Calculated properties

compound  symmetry  method  result
Tl₂RaGeTe₄  I4̄2m  r2SCAN  mass per unit volume 6.89 g cm⁻³; E_compound − E_competing phases 19 meV per atom; energy of cohesion 3.01 eV per atom
Co3In2P4  P21/c  r2SCAN+rVV10  mass per unit volume 6.48 g cm⁻³; E_compound − E_competing phases 70 meV per atom; energy of cohesion 4.19 eV per atom; Fermi-level density of states 0.31 per eV per atom
HfPt₄Al  P4/mmm  the RPA on the rivals' mixture (on r2SCAN's orbitals)  E_RPA(compound) − E_RPA(competing phases) 45 meV per atom
cubic dicalcium stannide  -  r2SCAN  bulk modulus B 33 GPa
La₂Co₂Ru  C2/m  r2SCAN  maximum local magnetic moment 1.85 μ_B; magnetisation μ0M 0.00 T; magnitude of the spin polarisation P at the Fermi energy 0.00 %; FM stabilisation energy against the most favourable competing order -19 meV per magnetic atom
ScWRe₂C₃  P3m1  r2SCAN  mass per unit volume 13.48 g cm⁻³; E_compound − E_competing phases 80 meV per atom; energy of cohesion 7.32 eV per atom; Fermi-level density of states 0.19 per eV per atom
Pd₂VO₆  P4₂/mnm  HSE06  theoretical minimum vertical gap between the valence and conduction bands 1.41 eV
Na₂NiSc₂O₅  R3m  r2SCAN  formation energy from the elements -2.68 eV per atom
Mn₂Zn₃Sb₄  P3m1  r2SCAN+rVV10  formation energy from the elements -0.04 eV per atom
Mo₄Ir₅Ge  P2₁/m  r2SCAN  total magnetic moment per atom 0.00 Bohr magnetons per atom
Bi2Ni2S5  P3  r2SCAN+rVV10  total magnetic moment per atom 0.00 Bohr magnetons per atom
TiTaMoAu  P4/nmm  r2SCAN  total magnetic moment per atom 0.00 Bohr magnetons per atom
CsTi₂BiTe  I4mm  r2SCAN  mass per unit volume 5.70 g cm⁻³; E_compound − E_competing phases 95 meV per atom; energy of cohesion 3.52 eV per atom; Fermi-level density of states 0.21 per eV per atom
MnAl₂(100) surface  C2/c  r2SCAN  work function φ 4.33 eV
La₂Mn₃Pd₉P₄Te₃  P6̄  PBEsol  formation energy from the elements -0.62 eV per atom
Mn3RuIr2Si3  Amm2  r2SCAN  maximum local magnetic moment 3.78 μ_B; magnetisation μ0M 1.16 T; magnitude of the spin polarisation P at the Fermi energy 6 %; FM stabilisation energy against the most favourable competing order 48 meV per magnetic atom